DFT results

compound, space group, method, result
Sr13Rh2, #2, r2SCAN, minimum strontium–rhodium bond distance d_min 2.92 Å; distance between nearest strontium atoms 4.11 Å
KRhP, P4/nmm, r2SCAN+rVV10, minimum rhodium–phosphorus bond distance d_min 2.33 Å; minimum potassium–phosphorus bond distance d_min 3.29 Å